Simulation summary

Task: estimate the DFT (PBEsol) result for Mg2CdPt3Zn2 [Immm].
Answer: min. optical phonon freq. at Γ (imag. as negative) 72.77 cm^-1

Q: What does PET-MAD-S 1.6 (machine-learned potential) give for IrPdCuGa [F-43m] (-1% biaxial strain in the (001) plane)?
A: The ΔE vs. the undeformed cell is 1.261 meV per atom and the average in-plane normal stress (+ tensile, − compressive) is -1.408 GPa.

Task: estimate the PBEsol on HSE06 bands + SOC result for RbYSeTe [R3m].
Answer: directionally averaged electron mobility at 300 K 31.47 cm²/Vs, basal-plane electron mobility at 300 K 34.99 cm²/Vs, c-axis component of the electron mobility tensor at 300 K 24.41 cm²/Vs, orientation-averaged mobility of holes at 300 K 35.73 cm²/Vs, hole mobility perpendicular to the c axis at 300 K 49.62 cm²/Vs and 300 K hole mobility along the crystallographic c axis 7.960 cm²/Vs

Task: estimate the PET-OMAD-S (machine-learned potential) result for BaMgAg [P-6m2].
Answer: atomic volume 31.6 Å³/atom

Task: estimate the SCAN+rVV10 result for CaRuNiO6 [P312] (on the lattice of BaRuNiO6).
Answer: density of electronic states g(E) within roughly 0.2 eV on either side of the Fermi level 0.368 states/eV per atom, spin polarisation near the Fermi level 100 % and maximum spin magnetic moment on a single atom 1.371 μB

Q: What does DFT (PBEsol) give for BeTe [P42/mnm]?
A: The atomic volume is 23.1 Å³/atom.

Q: What does PET-OMAD-S (machine-learned potential) give for PtPdGe4 [P4/mmm]?
A: The atomic volume is 17.9 Å³/atom.

Task: estimate the PET-MAD-S 1.6 (machine-learned potential) result for ordered In0.5Al0.5P [P-4m2].
Answer: atomic volume 23.0 Å³/atom